rev-vdW-DF2 predicts that the (001) surface of La2PtPd2 (space group Immm) (12.1 Å film) has a workfunction of 2.64 eV.
AM05 gives a PdAuAg4(100) slab (space group C2/m) (4.3 Å thick layer) a workfunction of 4.12 eV.
r2SCAN+rVV10 predicts that a V2ZnN(10-10) slab (space group P6_3/mmc) (7.4 Å thick layer) has a workfunction of 4.25 eV.
r²SCAN predicts that the (001) surface of BaIrAs2 (space group Cmcm) (11.3 Å film) has a workfunction of 3.30 eV.
r2SCAN+SOC gives the (100) surface of Au3Ag8 (space group C2/m) (8.7 Å film) a workfunction of 4.24 eV.
GGA-PBEsol predicts that a CoCu(100) slab (space group P4/nmm) (7.1 Å thick layer) has a workfunction of 4.80 eV.
HSE gives the (010) surface of Ca5LaN4 (space group C2/m) (3.6 Å film) a workfunction of 2.17 eV.
r²SCAN gives a Mn2Rh3Sb(10-10) slab (space group P-3m1) (15.0 Å thick layer) a workfunction of 4.19 eV.
r²SCAN gives a CuBiO3(100) slab (space group Pnma) (6.6 Å thick layer) a workfunction of 5.63 eV.
GGA-PBEsol gives a FeNiCu2(110) slab (space group P4mm) (3.5 Å thick layer) a workfunction of 4.79 eV.
HISS gives a Ti2W2C3(001) slab (space group C2/m) (15.4 Å thick layer) a workfunction of 4.00 eV.
vdW-DF2 gives a V7Ge(100) slab (space group I4/mmm) (8.4 Å thick layer) a workfunction of 4.75 eV.
rev-vdW-DF2 predicts that a Sc2Co2Zn(100) slab (space group Immm) (9.8 Å thick layer) has a workfunction of 4.05 eV.
vdW-DF2 predicts that the (111) surface of Pd6BBi2 (space group Fm-3m) (4.8 Å film) has a workfunction of 4.90 eV.
r²SCAN predicts that an IrRhZnGa(110) slab (space group F-43m) (8.5 Å thick layer) has a workfunction of 4.83 eV.
r2SCAN+SOC gives a Sr6GeN2(110) slab (space group C2/m) (9.5 Å thick layer) a workfunction of 2.46 eV.
r²SCAN predicts that a Nb8Ge(010) slab (space group Fmmm) (9.7 Å thick layer) has a workfunction of 3.99 eV.
HSE predicts that a Hf2Mo3Si4(010) slab (space group P2_1/c) (10.0 Å thick layer) has a workfunction of 3.70 eV.
r²SCAN gives a CaLaPd4Ge2(11-20) slab (space group P-6m2) (8.7 Å thick layer) a workfunction of 3.90 eV.
HSE predicts that the (110) surface of Sc5PtNi4 (space group P4/mmm) (8.9 Å film) has a workfunction of 3.50 eV.
GGA-PBEsol gives a ScAgAs2(101) slab (space group P4/nmm) (10.7 Å thick layer) a workfunction of 3.51 eV.
GGA-PBEsol predicts that a (110)-oriented film of PdNi2Zn3 (around 8 angstroms thick, outermost nickel swapped out for platinum) has a workfunction of 4.78 eV.
PBEsol+SOC predicts that a CeCuOTe(100) slab (space group P4/nmm) (6.0 Å thick layer) has a workfunction of 2.72 eV.
r²SCAN predicts that a ScIn4N5(100) slab (space group I4/m) (3.6 Å thick layer) has a workfunction of 4.51 eV.
r²SCAN gives a BaY2O2(100) slab (space group I4/mmm) (7.9 Å thick layer) a workfunction of 2.32 eV.
HSE gives a RuCo4Ni(110) slab (space group Amm2) (5.3 Å thick layer) a workfunction of 4.21 eV.
HSEsol gives a Zr4NbPd3(110) slab (space group P4/mmm) (12.0 Å thick layer) a workfunction of 3.98 eV.
HSE predicts that the (11-20) surface of La2Sc3 (space group R-3m) (3.4 Å film) has a workfunction of 2.71 eV.
rMS-RPBEl gives a rock-salt USb(001) slab (9.1 Å thick layer) a workfunction of 3.49 eV.
r2SCAN+D3(BJ)-ATM predicts that a Ti4In3(0001) slab (space group P6_3/m) (11.8 Å thick layer) has a workfunction of 4.32 eV.
OFR2 gives a Pd4Cu3In2(010) slab (space group C2/m) (8.1 Å thick layer) a workfunction of 4.50 eV.
r²SCAN gives a (110) film of La2Sc (about 10 Å thick, with Y for the outermost La) a workfunction of 2.82 eV.